Compound & Symmetry & System & Method & Remark & Result \\
\hline
SrCaTi2O6 & I-42m & +1.5% shear strain between [100] and [001] & PBEsol & doubtful & orientationally averaged effective hole mass (harmonic average) 2.143 m_e \\
Fe3Co3Ga2C & P4mm & +0.5% biaxial strain in the (001) plane & PBE & - & lattice parameter a 3.790 angstrom; c-axis length 7.087 angstrom; mass density 8.087 g/cm^3; average nearest-neighbor distance 2.181 angstrom; shortest Co–neighbor distance in the first coordination shell 1.887 angstrom; maximum first-shell Co–neighbour separation r_max 1.895 angstrom \\
SiPBr & Ima2 & +2% uniaxial strain along [001] & PBE+D3(BJ) & - & E_strained − E_unstrained 0.330 meV atom⁻¹; σ_uniaxial (tensile > 0) 0.215 GPa \\
Sr2CrCoO6 & P4/mmm & - & PBE & - & density of electronic states g(E) within roughly 0.2 eV on either side of the Fermi level 0.576 states/eV per atom; spin polarization near EF 17.66 %; largest atomic spin magnetic moment 1.926 Bohr magnetons \\
AuLiI2 & R3m & - & PBEsol & - & mass density 5.860 g/cm^3; average nearest-neighbor distance 2.752 angstrom; lattice parameter a 4.577 angstrom; ⟨dNN⟩ (Li site, 4-fold coordination) 2.751 angstrom \\
MnVP2 & Pmn21 & - & AM05 & - & density of electronic states g(E) within roughly 0.2 eV on either side of the Fermi level 0.751 states/eV per atom \\
In3GaSe3S & P3m1 & -1% biaxial strain in the (0001) plane & PBE+D3(BJ) & - & V/N 26.9 Å³ per atom \\
Sr3HfTiO7 & I4mm & +1% biaxial strain in the (110) plane & PBEsol & - & calculated smallest valence-to-conduction band gap at the same k-point 2.091 eV \\